Simulation summary

Q: What does r2SCAN give for Co impurity at the fcc-Cu Σ13(320)[001] STGB (1 solute atom per 0.69 nm²) (remark: not checked against measurements)?
A: The surface binding energy of the solute relative to a substitutional site in bulk Cu, negative for binding, for the site inherited from the cleaved boundary is 0.24 eV.

Q: What does r2SCAN give for Ru segregant at the N-terminated Cu(111)/TiN(111) coincidence interface (1 solute per 0.66 nm², 4:3 surface unit cell match, twist angle 30°, TiN strain -2.4% and -2.4%) (remark: not checked against measurements; an idealized interface, with no sites tried inside the TiN; the two sides sheared, so it depends on the coverage)?
A: The free-surface segregation energy of a solute from a substitutional site in bulk Cu to the TiN fracture surface (negative if bound) is -0.30 eV.

Q: What does r2SCAN give for Ta at the coincidence interface of Cu(111) with Ta-terminated WC-type TaN(0001) (1 solute per 0.66 nm², 4:3 surface unit cell match, twist angle 30°, TaN strain -0.6% and -0.6%) (remark: not checked against measurements; an idealized interface, with no sites tried inside the TaN; the host has moments that may be an artifact; the conductor would break within itself first)?
A: The free-surface segregation energy of a solute from a substitutional site in bulk Cu to the Cu fracture surface (negative if bound) is -0.04 eV.